The (110) surface of TaCoSb [F-43m] (4.2 Å film) was studied in PBE, where its WF equals 4.4 eV. Within PBEsol, WMoB4 [R3m] is found to have a V/N of 9 Å^3/atom. Within PET-OMat-S (machine-learned potential), Zn_In (site 3 of 3) in ordered In₀.₇₅Ga₀.₂₅P [P1, triclinic] (substituted fraction x = 1/12) is found to have an energy of substitution of 0.2 eV. HfZrTi₆O₁₆ [Pmmm, orthorhombic] was studied in PBEsol (remark: doubtful: the cell and its end members may not have kept one structure), where its ΔH_mix relative to HfTi₃O₈ (Immm) and ZrTi₃O₈ (Immm) equals 0.014 meV atom⁻¹.